First-principles data

When an isolated Ru adatom on Ta(110) with 0.25 ML of Ru substituted into the surface layer is calculated with r2SCAN+rVV10 (remark: the added element's arrangement is assumed), the adatom–Ta bond length (shortest) at the lowest-barrier diffusion transition state is 2.33 Å, the saddle-point height over the outermost atom of the clean surface, lowest-energy hopping path is 1.79 Å, the Bader charge at the saddle point for the most favorable hop is -0.76 e and the adatom spin moment magnitude (Hirshfeld) at the lowest-barrier hopping saddle point is 0.00 μB.